Calculations on a neutral Pd vacancy (next to 4 Se and 2 Te) in Pd2TeSe3 in Pc (24-atom cell, from the pure elements) with HSE06 (remark: doubtful: it includes the strain energy of another functional's geometry) yield a formation enthalpy of 0.72 eV.

With TASK, we obtain for substitutional Bi on the Ag site in delafossite silver gallate in R-3m (1 of 13 replaced) a total magnetic moment per cell of 2 μ_B and a largest single-site spin moment (m_max) of 0.581 μ_B.